Simulation summary

When NaGe<sub>2</sub>Si<sub>4</sub> (space group Cmcm) is calculated with r2SCAN+rVV10, the highest plasma frequency is 5.84 eV and the ratio of the highest to the middle plasma frequency is 2.1. When MgScAlO<sub>4</sub> (space group R3m) is calculated with DFT-r2SCAN, the formation energy is -3.4 eV per atom. We ran DFT-r2SCAN on LiRu<sub>3</sub>Al<sub>4</sub> (space group Pmmm) and found that its density is 6.46 g/cm³, its energy above competing phases is 23 meV/atom, its cohesive energy is 5.00 eV/atom and its states at Fermi level is 0.33 per eV per atom. We ran DFT-HSE06 on Cs<sub>2</sub>SiI<sub>6</sub> (space group Fm-3m) and found that its calculated band gap is 0.8 eV. When Dy2O2(SO4) (space group C2/c) is calculated with Boltzmann equation in r2SCAN, the share of the lattice thermal conductivity that is tunnelling between modes in r2SCAN at 300 K is 8 %, the mean lattice thermal conductivity at 300 K by the Boltzmann equation in r2SCAN is 4.15 W/(m K), the ratio of the best direction's lattice thermal conductivity to the worst's at 300 K by the Boltzmann equation in r2SCAN is 2.21, the lattice thermal conductivity in its worst direction at 300 K by the Boltzmann equation in r2SCAN is 2.41 W/(m K) and the mean width of the phonons, as a share of their frequency, in r2SCAN at 300 K is 1.7 %. As measured, BiSBr (Pnma) has an optical gap of 1.96 eV (optical absorption). When BiSBr (space group P3m1) is calculated with DFT-HSE06, the calculated band gap is 2.3 eV. We ran DFT-HSE06 on LuMg<sub>2</sub>TaO<sub>6</sub> (space group R3) and found that its calculated band gap is 6.3 eV. When YAu<sub>2</sub>Si<sub>2</sub> (space group I4/mmm) is calculated with DFT-PBEsol, the magnetic moment is 0.0 μB per atom.